Simulation summary

Calculations on a neutral Al vacancy (site 5 of 6) in InAl3N4 (P3m1) (48-atom cell) with PBEsol yield an average outward displacement of the defect's nearest neighbors of 0.293 Å and a largest displacement of a host atom of 0.317 Å.

With revPBE, we obtain for a (11-20) slab of hafnium tungsten nitride HfWN₂ (P-6m2) (d_slab = 4.4 Å) a N(E) within ~0.2 eV of EF of 0.785 states/eV per atom.